## unsupported 6-cation-layer ZrO2 (001) slab cleaved from the monoclinic P21/c phase, 2×1 cell, bare, doped with 1 Nb for Zr and 1 N for O per 54 Å² cell, dopants in the middle layers
r2SCAN+rVV10 results
remark: not checked against measurements
closest Nb···N contact distance: 1.92 angstrom
mean Δ(bond vector) far from dopants: 0.02 angstrom